Calculated properties

## gaseous AlH2(OtBu)⁻, doublet, anion of: (tert-butoxo)dihydridoaluminium
ωB97X-D3(BJ) results
remark: the ion is at best metastable
Hirshfeld ρ_spin(OtBu): 0.09

## gaseous SnCl2(OtBu), name: (tert-butoxo)dichlorotin
ωB97X-D3(BJ) results
Hirshfeld ρ_spin(OtBu): 0.17